Within DFT (r2SCAN), an O atom (bonded to 4 In; 2.79 Å from the defect) at an O vacancy holding one H (charge -1; as H on metal; the missing O was bonded to 3 In; nearest metals In at 1.8 Å, In at 2.1 Å, In at 2.7 Å, In at 3.5 Å and In at 3.6 Å) in a-InZnO (In:Zn = 2:1) (remark: not checked against measurements; a learned potential made the glass; it may ionize in a larger cell; metals trap two of the electrons, and in HSE06 such forms are almost never as stable as charge +1; without the cell's charged background, about 0.2 eV higher per unit of positive charge; with the core hole its sign may differ) is found to have an O 1s binding energy shift in the initial-state approximation, relative to the O mean in the pristine film of 0.26 eV and a change in the atom's initial-state O 1s binding energy on introducing the defect of 0.10 eV. An O atom (bonded to 3 Ga; 1.91 Å from the defect) at an O vacancy (charge +2; the missing O was bonded to 1 In and 2 Ga; nearest metals Ga at 2.1 Å, Ga at 2.2 Å, In at 2.9 Å, In at 3.3 Å and Ga at 3.4 Å) in amorphous In-Ga oxide (In:Ga = 1:2) was studied in DFT (r2SCAN) (remark: not checked against measurements; a learned potential made the glass; without the cell's charged background, about 0.2 eV higher per unit of positive charge; with the core hole its sign may differ), where its O 1s binding energy shift in the initial-state approximation, relative to the O mean in the pristine film equals -0.01 eV and its change in the atom's initial-state O 1s binding energy on introducing the defect equals 0.77 eV. Within DFT (r2SCAN), an O atom (bonded to 3 Ga; 2.91 Å from the defect) at an O vacancy (charge +2; the missing O was bonded to 3 Ga; nearest metals Ga at 1.9 Å, Ga at 2.2 Å, Ga at 2.9 Å, Ga at 3.0 Å and Ga at 3.2 Å) in amorphous Ga2O3 (remark: not checked against measurements; a learned potential made the glass; includes a lasting rearrangement of the glass; without the cell's charged background, about 0.2 eV higher per unit of positive charge; with the core hole its sign may differ) is found to have an O 1s binding energy shift in the initial-state approximation, relative to the O mean in the pristine film of 0.26 eV and a change in the atom's initial-state O 1s binding energy on introducing the defect of -0.35 eV. An O atom (bonded to 1 Ga and 3 Zn; 2.65 Å from the defect) at an O vacancy with one H 2.7 Å away (charge -1; as H on metal; the missing O was bonded to 2 In and 2 Zn; the metals nearest to the vacant site are In at 1.7 Å, Zn at 1.9 Å, In at 2.0 Å, Zn at 2.7 Å and Ga at 3.6 Å) in a-InGaZnO (In:Ga:Zn = 5:1:6) was studied in DFT (r2SCAN) (remark: not checked against measurements; a learned potential made the glass; it may ionize in a larger cell; metals trap two of the electrons, and in HSE06 such forms are almost never as stable as charge +1; without the cell's charged background, about 0.2 eV higher per unit of positive charge; with the core hole its sign may differ), where its O 1s binding energy shift in the initial-state approximation, relative to the O mean in the pristine film equals -0.37 eV and its change in the atom's initial-state O 1s binding energy on introducing the defect equals -0.12 eV. An O atom (bonded to 1 Ga and 3 Zn; 3.53 Å from the defect) at an O vacancy with one H 2.3 Å away (charge -1; as H on metal; the missing O was bonded to 1 Ga and 3 Zn; the metals nearest to the vacant site are Zn at 1.3 Å, Ga at 1.5 Å, Zn at 2.0 Å, Zn at 2.4 Å and Zn at 3.5 Å) in a-GaZnO (Ga:Zn = 1:5) was studied in DFT (r2SCAN) (remark: not checked against measurements; a learned potential made the glass; metals trap two of the electrons, and in HSE06 such forms are almost never as stable as charge +1; without the cell's charged background, about 0.2 eV higher per unit of positive charge; with the core hole its sign may differ), where its O 1s binding energy shift in the initial-state approximation, relative to the O mean in the pristine film equals 0.45 eV and its change in the atom's initial-state O 1s binding energy on introducing the defect equals -0.04 eV. Within DFT (r2SCAN), an O atom (bonded to 3 Ga; 3.43 Å from the defect) at an O vacancy holding one H (charge +1; as H on metal; the missing O was bonded to 2 Ga and 2 Zn; nearest metals Zn at 1.9 Å, Ga at 1.9 Å, Zn at 2.4 Å, Ga at 2.4 Å and Zn at 3.4 Å) in amorphous Ga-Zn oxide (Ga:Zn = 2:1) (remark: not checked against measurements; a learned potential made the glass; without the cell's charged background, about 0.2 eV higher per unit of positive charge; with the core hole its sign may differ) is found to have an O 1s binding energy shift in the initial-state approximation, relative to the O mean in the pristine film of 0.03 eV and a change in the atom's initial-state O 1s binding energy on introducing the defect of 0.26 eV. An O atom (bonded to 2 In and 2 Zn; 3.10 Å from the defect) at an O vacancy (charge +2; the missing O was bonded to 2 In and 2 Zn; nearest metals In at 2.4 Å, In at 2.5 Å, Zn at 2.6 Å, Zn at 2.6 Å and Zn at 3.4 Å) in a-InZnO (In:Zn = 1:5) was studied in DFT (r2SCAN) (remark: not checked against measurements; a learned potential made the glass; without the cell's charged background, about 0.2 eV higher per unit of positive charge; with the core hole its sign may differ), where its O 1s binding energy shift in the initial-state approximation, relative to the O mean in the pristine film equals 0.69 eV and its change in the atom's initial-state O 1s binding energy on introducing the defect equals 0.03 eV. An O atom (bonded to 4 In; 3.06 Å from the defect) at an O vacancy holding one H (charge +1; as H on metal; the missing O was bonded to 1 In, 2 Ga and 1 Zn; nearest metals Ga at 1.8 Å, Zn at 2.2 Å, In at 2.4 Å, Ga at 3.1 Å and Zn at 3.5 Å) in a-InGaZnO (In:Ga:Zn = 2:3:1) was studied in DFT (r2SCAN) (remark: not checked against measurements; a learned potential made the glass; includes a lasting rearrangement of the glass; without the cell's charged background, about 0.2 eV higher per unit of positive charge; with the core hole its sign may differ), where its O 1s binding energy shift in the initial-state approximation, relative to the O mean in the pristine film equals 0.20 eV and its change in the atom's initial-state O 1s binding energy on introducing the defect equals 0.05 eV. Within DFT (r2SCAN), an O atom (bonded to 1 In and 2 Ga; 3.26 Å from the defect) at interstitial H (charge -1; as a hydroxyl; nearest metals Ga at 2.4 Å, In at 2.6 Å, Ga at 2.7 Å, Ga at 2.9 Å and Ga at 2.9 Å) in a-InGaO (In:Ga = 1:5) (remark: not checked against measurements; a learned potential made the glass; metals trap two of the electrons, and in HSE06 such forms are almost never as stable as charge +1; without the cell's charged background, about 0.2 eV higher per unit of positive charge; with the core hole its sign may differ) is found to have an O 1s binding energy shift in the initial-state approximation, relative to the O mean in the pristine film of -0.05 eV and a change in the atom's initial-state O 1s binding energy on introducing the defect of -0.02 eV. An O atom (bonded to 2 In and 1 Zn; to 3 In and 1 Zn without the defect; 3.85 Å from the defect) at interstitial H (charge +1; as a hydroxyl; nearest metals Zn at 2.4 Å, Zn at 2.5 Å, Zn at 2.5 Å, In at 2.6 Å and Zn at 2.6 Å) in a-InZnO (In:Zn = 1:2) was studied in DFT (r2SCAN) (remark: not checked against measurements; a learned potential made the glass; without the cell's charged background, about 0.2 eV higher per unit of positive charge; with the core hole its sign may differ), where its O 1s binding energy shift in the initial-state approximation, relative to the O mean in the pristine film equals -0.14 eV and its change in the atom's initial-state O 1s binding energy on introducing the defect equals 0.02 eV. Within DFT (r2SCAN), an O atom (bonded to 1 Ga and 2 Zn; 3.66 Å from the defect) at an O vacancy holding one H (charge -1; as H on metal; the missing O was bonded to 1 Ga and 3 Zn; nearest metals Zn at 1.5 Å, Ga at 1.7 Å, Zn at 2.0 Å, Zn at 2.3 Å and Ga at 3.4 Å) in a-InGaZnO (In:Ga:Zn = 1:3:6) (remark: not checked against measurements; a learned potential made the glass; metals trap two of the electrons, and in HSE06 such forms are almost never as stable as charge +1; without the cell's charged background, about 0.2 eV higher per unit of positive charge; with the core hole its sign may differ) is found to have an O 1s binding energy shift in the initial-state approximation, relative to the O mean in the pristine film of -0.15 eV and a change in the atom's initial-state O 1s binding energy on introducing the defect of 0.05 eV. An O atom (bonded to 2 In and 2 Zn; to 3 In and 2 Zn without the defect; 2.79 Å from the defect) at an O vacancy with one H 3.4 Å away (charge -1; as H on metal; the missing O was bonded to 3 In and 1 Zn; the metals nearest to the vacant site are In at 1.7 Å, Zn at 2.0 Å, Zn at 2.2 Å, Zn at 2.7 Å and Zn at 3.0 Å) in a-InZnO (In:Zn = 1:3) was studied in DFT (r2SCAN) (remark: not checked against measurements; a learned potential made the glass; it may ionize in a larger cell; metals trap two of the electrons, and in HSE06 such forms are almost never as stable as charge +1; without the cell's charged background, about 0.2 eV higher per unit of positive charge; with the core hole its sign may differ), where its O 1s binding energy shift in the initial-state approximation, relative to the O mean in the pristine film equals 0.04 eV and its change in the atom's initial-state O 1s binding energy on introducing the defect equals 0.10 eV. Within DFT (r2SCAN), an O atom (bonded to 1 In and 2 Ga; 2.44 Å from the defect) at an O vacancy (charge +2; the missing O was bonded to 1 In, 2 Ga and 1 Zn; nearest metals In at 2.3 Å, Zn at 2.4 Å, Ga at 2.6 Å, Ga at 2.7 Å and Ga at 3.1 Å) in a-InGaZnO (In:Ga:Zn = 3:2:1) (remark: not checked against measurements; a learned potential made the glass; without the cell's charged background, about 0.2 eV higher per unit of positive charge; with the core hole its sign may differ) is found to have an O 1s binding energy shift in the initial-state approximation, relative to the O mean in the pristine film of -0.03 eV and a change in the atom's initial-state O 1s binding energy on introducing the defect of -0.28 eV. An O atom (bonded to 1 In, 2 Ga and 1 Zn; 3.03 Å from the defect) at an O vacancy holding one H (charge +1; as H on metal; the missing O was bonded to 3 In; nearest metals In at 2.1 Å, In at 2.2 Å, In at 2.6 Å, Ga at 2.7 Å and Ga at 3.2 Å) in a-InGaZnO (In:Ga:Zn = 2:1:3) was studied in DFT (r2SCAN) (remark: not checked against measurements; a learned potential made the glass; without the cell's charged background, about 0.2 eV higher per unit of positive charge; with the core hole its sign may differ), where its O 1s binding energy shift in the initial-state approximation, relative to the O mean in the pristine film equals 0.43 eV and its change in the atom's initial-state O 1s binding energy on introducing the defect equals 0.13 eV. An O atom (neighbours Ga at 1.84 Å (which has 4 O), Ga at 1.86 Å (4 O), Zn at 1.95 Å (4 O)) in amorphous Ga-Zn oxide (Ga:Zn = 1:1) (defect-free, quenched sample 6) was studied in DFT (r2SCAN) (remark: not checked against measurements; a learned potential made the glass), where its O 1s binding energy shift in the initial-state approximation, relative to the O mean in the pristine film equals 0.31 eV. An O atom (of a hydroxyl; neighbours Ga at 1.94 Å (which has 3 O), Ga at 1.99 Å (5 O); H at 0.974 Å; 0.97 Å from the defect) at interstitial H (charge -1; as a hydroxyl; nearest metals Ga at 2.3 Å, Ga at 2.5 Å, Ga at 2.5 Å, Zn at 3.0 Å and Zn at 3.5 Å) in a-GaZnO (Ga:Zn = 1:2) was studied in DFT (r2SCAN) (remark: not checked against measurements; a learned potential made the glass; metals trap two of the electrons, and in HSE06 such forms are almost never as stable as charge +1; without the cell's charged background, about 0.2 eV higher per unit of positive charge; with the core hole its sign may differ), where its O 1s binding energy shift in the initial-state approximation, relative to the O mean in the pristine film equals 0.04 eV and its change in the atom's initial-state O 1s binding energy on introducing the defect equals 0.61 eV. Within DFT (r2SCAN), an O atom (bonded to 1 In and 2 Ga; 3.77 Å from the defect) at interstitial H (charge -1; as a hydroxyl; nearest metals Ga at 2.5 Å, In at 2.6 Å, In at 2.7 Å, Zn at 2.8 Å and In at 2.8 Å) in a-InGaZnO (In:Ga:Zn = 3:1:1) (remark: not checked against measurements; a learned potential made the glass; it may ionize in a larger cell; metals trap two of the electrons, and in HSE06 such forms are almost never as stable as charge +1; without the cell's charged background, about 0.2 eV higher per unit of positive charge; with the core hole its sign may differ) is found to have an O 1s binding energy shift in the initial-state approximation, relative to the O mean in the pristine film of -0.24 eV and a change in the atom's initial-state O 1s binding energy on introducing the defect of 0.10 eV. Within DFT (r2SCAN), an O atom (bonded to 3 Ga; 2.79 Å from the defect) at interstitial H (charge -1; as a hydroxyl; nearest metals Ga at 2.4 Å, Ga at 2.5 Å, Zn at 2.8 Å, Ga at 2.9 Å and Ga at 3.0 Å) in a-GaZnO (Ga:Zn = 5:1) (remark: not checked against measurements; a learned potential made the glass; metals trap two of the electrons; includes a lasting rearrangement of the glass; without the cell's charged background, about 0.2 eV higher per unit of positive charge; with the core hole its sign may differ) is found to have an O 1s binding energy shift in the initial-state approximation, relative to the O mean in the pristine film of -0.17 eV and a change in the atom's initial-state O 1s binding energy on introducing the defect of -0.23 eV. An O atom (bonded to 1 In, 1 Ga and 1 Zn; 3.82 Å from the defect) at an O vacancy (charge +2; the missing O was bonded to 1 In and 2 Ga; nearest metals Ga at 2.0 Å, In at 2.6 Å, Zn at 2.8 Å, Ga at 2.8 Å and Ga at 3.2 Å) in underdense amorphous InGaZnO4 of density 5.24 g/cm³ was studied in DFT (r2SCAN) (remark: not checked against measurements; a learned potential made the glass; includes a lasting rearrangement of the glass; without the cell's charged background, about 0.2 eV higher per unit of positive charge; with the core hole its sign may differ), where its O 1s binding energy shift in the initial-state approximation, relative to the O mean in the pristine film equals -0.11 eV and its change in the atom's initial-state O 1s binding energy on introducing the defect equals -0.01 eV. An O atom (bonded to 1 Ga and 2 Zn; 3.11 Å from the defect) at interstitial H (charge -1; as H on metal; nearest metals Ga at 1.8 Å, Zn at 1.8 Å, Zn at 2.8 Å, In at 2.9 Å and Ga at 3.1 Å) in a-InGaZnO (In:Ga:Zn = 1:3:2) was studied in DFT (r2SCAN) (remark: not checked against measurements; a learned potential made the glass; usually not the lowest form at this charge; without the cell's charged background, about 0.2 eV higher per unit of positive charge; with the core hole its sign may differ), where its O 1s binding energy shift in the initial-state approximation, relative to the O mean in the pristine film equals -0.31 eV and its change in the atom's initial-state O 1s binding energy on introducing the defect equals -0.08 eV. An O atom (bonded to 2 Ga and 1 Zn; 3.69 Å from the defect) at interstitial H (charge +1; as a hydroxyl; nearest metals Ga at 2.5 Å, Ga at 2.5 Å, Zn at 2.9 Å, In at 3.0 Å and In at 3.9 Å) in amorphous In-Ga-Zn oxide (In:Ga:Zn = 1:2:1) was studied in DFT (r2SCAN) (remark: not checked against measurements; a learned potential made the glass; without the cell's charged background, about 0.2 eV higher per unit of positive charge; with the core hole its sign may differ), where its O 1s binding energy shift in the initial-state approximation, relative to the O mean in the pristine film equals -0.13 eV and its change in the atom's initial-state O 1s binding energy on introducing the defect equals -0.01 eV. Within DFT (r2SCAN), an O atom (bonded to 1 In and 2 Ga; 2.89 Å from the defect) at interstitial H (charge +1; as a hydroxyl; nearest metals Ga at 2.3 Å, Zn at 2.4 Å, Zn at 2.4 Å, Ga at 2.7 Å and Ga at 3.0 Å) in a-InGaZnO (In:Ga:Zn = 1:4:1) (remark: not checked against measurements; a learned potential made the glass; without the cell's charged background, about 0.2 eV higher per unit of positive charge; with the core hole its sign may differ) is found to have an O 1s binding energy shift in the initial-state approximation, relative to the O mean in the pristine film of -0.26 eV and a change in the atom's initial-state O 1s binding energy on introducing the defect of -0.05 eV. Within DFT (r2SCAN), an O atom (bonded to 3 In and 1 Zn; 3.32 Å from the defect) at an O vacancy holding one H (charge -1; as H on metal; the missing O was bonded to 4 In; nearest metals In at 2.0 Å, In at 2.4 Å, Zn at 2.6 Å, In at 2.8 Å and In at 2.8 Å) in amorphous In-Ga-Zn oxide (In:Ga:Zn = 10:1:1) (remark: not checked against measurements; a learned potential made the glass; it may ionize in a larger cell; metals trap two of the electrons, and in HSE06 such forms are almost never as stable as charge +1; includes a lasting rearrangement of the glass; without the cell's charged background, about 0.2 eV higher per unit of positive charge; with the core hole its sign may differ) is found to have an O 1s binding energy shift in the initial-state approximation, relative to the O mean in the pristine film of 0.34 eV and a change in the atom's initial-state O 1s binding energy on introducing the defect of 0.05 eV. An O atom (bonded to 2 In and 1 Ga; 3.17 Å from the defect) at interstitial H (charge -1; as a hydroxyl; nearest metals Ga at 2.3 Å, Ga at 2.5 Å, In at 2.5 Å, In at 3.2 Å and In at 3.2 Å) in a-InGaO (In:Ga = 1:1) was studied in DFT (r2SCAN) (remark: not checked against measurements; a learned potential made the glass; metals trap two of the electrons, and in HSE06 such forms are almost never as stable as charge +1; includes a lasting rearrangement of the glass; without the cell's charged background, about 0.2 eV higher per unit of positive charge; with the core hole its sign may differ), where its O 1s binding energy shift in the initial-state approximation, relative to the O mean in the pristine film equals -0.53 eV and its change in the atom's initial-state O 1s binding energy on introducing the defect equals -0.49 eV.